{"formula": "interstitial C at the 52.2° Σ75 asymmetric GB in bcc Mo with (3 -4 0)/(2 -11 10) planes", "case": "position 72 in the MLIP stability order of 140 sites (most stable = 1), coverage of 0.67 solute atoms per nm²", "xc": "r2SCAN meta-GGA", "remark": "not checked against measurements", "E_seg relative to the most stable site in bulk Mo (negative if bound) [eV]": -0.92}